Calculated properties

With HSE06, we obtain for Mn4HgO5 (I4/m) (cell parameters taken from Cd4HgO5) a largest on-site spin moment of 4.434 μB.
With PBEsol, we obtain for CrC (Fm-3m) a near-Fermi-level density of states (DOS, window half-width ≈ 0.2 eV) of 1.098 states/eV per atom, a Fermi velocity averaged over the Fermi surface of 2.819 10⁵ m/s, a spin polarization around the Fermi energy of 36.15 % and a largest on-site spin moment of 0.662 μB.